{"formula": "Ca2RhPd3Ge4", "sg": "P-4m2", "case": "neutral Ca vacancy, 40-atom cell", "xc": "r²SCAN", "average outward breathing displacement of the defect's nearest neighbours [Å]": -0.017, "largest atomic shift in the host crystal [Å]": 0.107}
{"formula": "(11-20) Ga4InAs3Sb2 surface", "sg": "R3m", "case": "film 8.4 angstroms in thickness", "xc": "HSE", "ionization potential (IP) [eV]": 5.15}
{"formula": "(1 0 0) Cu2CaAs2 surface", "sg": "P4/nmm", "case": "film 4.1 angstroms in thickness", "xc": "WC", "density of electronic states g(E) within roughly 0.2 eV on either side of the Fermi level [states/eV per atom]": 0.495}
{"formula": "InS", "sg": "Pnnm", "case": "point defect Pb_{In}, 1-in-16 replacement", "xc": "rev-vdW-DF2", "remark": "doubtful: it includes the strain energy of another functional's geometry", "energy of substitution [eV]": 0.67}
{"formula": "AgPtPdIrO6", "sg": "R3", "xc": "HSE", "θ_D from elastic constants [K]": 346.3}
{"formula": "NbTi3S8", "sg": "P-3m1", "xc": "DFT-LDA", "volume [Å^3/atom]": 17.5}
{"formula": "Rh3ZrY2", "sg": "P-3m1", "xc": "PET-OMat-S (machine-learned potential)", "ΔH_f [eV per atom]": -0.80}
{"formula": "Sn2ZnO3", "sg": "Pmn21", "case": "sheet, 1 layer", "xc": "DFT-LDA", "ionization potential (IP) [eV]": 5.62}
{"formula": "NiCo3B4", "sg": "Pm", "xc": "GGA-PBEsol", "volume [Å^3/atom]": 7.6}
{"formula": "GaInBAs3", "sg": "P1", "case": "neutral point defect Va_{In} (site 2 of 2), calculated in a cell of 24 atoms", "xc": "r²SCAN", "average outward breathing displacement of the defect's nearest neighbours [Å]": -0.310, "largest atomic shift in the host crystal [Å]": 0.540}
{"formula": "(1 0 0) NiLaSrO4 surface", "sg": "I4mm", "case": "film 5.7 angstroms in thickness", "xc": "r²SCAN", "net spin moment [μB/atom]": 0.18}
{"formula": "HfW2RuO8", "sg": "Cmm2", "xc": "AM05", "density of electronic states g(E) within roughly 0.4 eV on either side of the Fermi level [states/eV per atom]": 0.334}
{"formula": "HgIn9Ti4", "sg": "Pm", "case": "dopants close together", "xc": "HSE", "remark": "doubtful: the average over energy may be far from the value at the Fermi level itself, and can even change the other way", "density of electronic states g(E) within roughly 0.4 eV on either side of the Fermi level [states/eV per atom]": 0.540}
{"formula": "Ni4TiHf2Si4", "sg": "Immm", "case": "neutral point defect Va_{Si} (next to 2 Hf, 6 Ni and 1 Ti), 33-atom supercell, referenced to the pure elements", "xc": "PET-OMat-S (machine-learned potential)", "formation energy [eV]": 3.05}
{"formula": "Zn4CaSi3", "sg": "P4/mmm", "case": "neutral point defect Va_{Si} (8-fold site), calculated in a cell of 32 atoms", "xc": "DFT-LDA", "density of electronic states g(E) within roughly 0.4 eV on either side of the Fermi level [states/eV per atom]": 0.228}
{"formula": "Al6Sr5", "sg": "P-6m2", "xc": "HISS", "density of electronic states g(E) within roughly 0.4 eV on either side of the Fermi level [states/eV per atom]": 0.501}
{"formula": "RbCsBr2F2", "sg": "I4mm", "case": "point defect Ba_{Rb}, 1-in-5 replacement", "xc": "GGA-PBEsol", "calculated gap between the highest occupied and lowest unoccupied levels [eV]": 0.603}
{"formula": "(0001) CuFeO3 surface", "sg": "R-3", "case": "film 18.2 angstroms in thickness", "xc": "r²SCAN", "remark": "not the ground state", "nearest-neighbor distance averaged over all atoms [Å]": 1.862, "extent of the slab's atomic coordinates along the surface normal [Å]": 16.66, "shortest interatomic distance [Å]": 1.824}
{"formula": "ZnCa3N", "sg": "Pm-3m", "xc": "MGGAC", "density of electronic states g(E) within roughly 0.4 eV on either side of the Fermi level [states/eV per atom]": 0.546}
{"formula": "(1 0 0) NiRuCaSi2 surface", "sg": "I-4m2", "case": "film 7.9 angstroms in thickness", "xc": "HSE", "calculated bandgap [eV]": 0.00}
{"formula": "(1 1 0) ZrSc4 surface", "sg": "I4/m", "case": "film 5.1 angstroms in thickness", "xc": "HISS", "calculated bandgap [eV]": 0.00}
{"formula": "Zn8Hf", "sg": "I4/mmm", "xc": "MACE-MPA-0 (machine-learned potential)", "remark": "without LO-TO splitting", "highest-frequency Γ mode without LO–TO splitting [cm^-1]": 166}
{"formula": "CoMg", "sg": "Fd-3m", "xc": "PBEsol+DMFT", "max. long-lived d moment (PM state) [μB]": 0.469, "maximum equal-time d-shell moment [μB]": 1.459}
{"formula": "Sc4PAsSb2", "sg": "P2/m", "case": "point defect Te_{As}, 1-in-4 replacement", "xc": "r²SCAN", "a-axis length [Å]": 6.897, "cell parameter along the b axis [Å]": 3.978, "length of lattice vector c [Å]": 7.005, "average distance from the dopant site to its 6 nearest neighbors [Å]": 2.895, "per-atom volume change ΔV/V_0 [%]": 1.451}
{"formula": "Fe4ZrCaSi4", "sg": "P4/mmm", "case": "neutral point defect Va_{Si} (4-fold site), calculated in a cell of 40 atoms", "xc": "HSE", "density of electronic states g(E) within roughly 0.4 eV on either side of the Fermi level [states/eV per atom]": 0.308, "spin polarization ratio near the Fermi energy [%]": -20.55, "max. atomic spin moment m_s [μB]": 2.771}
{"formula": "In7As2Sb5", "sg": "C2/m", "case": "neutral point defect Va_{Sb} (site 2 of 3), 42-atom supercell, referenced to the pure elements", "xc": "DFT-LDA", "remark": "doubtful: it includes the strain energy of another functional's geometry", "formation energy [eV]": 0.45}
{"formula": "MoTa2HfC3", "sg": "R3m", "xc": "GGA-PBEsol", "volume [Å^3/atom]": 12.1}
{"formula": "Y2SiS", "sg": "I41/amd", "xc": "HSE", "calculated bandgap [eV]": 0.00}
{"formula": "Al4VO7", "sg": "Cmcm", "case": "neutral point defect O_{i}, calculated in a cell of 24 atoms", "xc": "r²SCAN0", "calculated largest energy gap near the Fermi level [eV]": 3.912, "calculated gap between the highest occupied and lowest unoccupied levels [eV]": 3.912, "net spin magnetization integrated over the cell [μB]": 4, "max. atomic spin moment m_s [μB]": 1.661}
{"formula": "AlNiPt2Co2", "sg": "C2/m", "xc": "HSE", "net spin moment [μB/atom]": 0.85}
{"formula": "(11-20) BiSnIn surface", "sg": "P3m1", "case": "film 6.8 angstroms in thickness", "xc": "SevenNet-l3i5 (machine-learned potential)", "specific surface energy [J/m2]": 0.18}
{"formula": "CdSbO2F", "sg": "P2_1/m", "case": "free-standing 2D crystal, number of layers: 2", "xc": "SevenNet-0+D3(BJ) (machine-learned potential)", "cleaving energy [J/m2]": 1.08}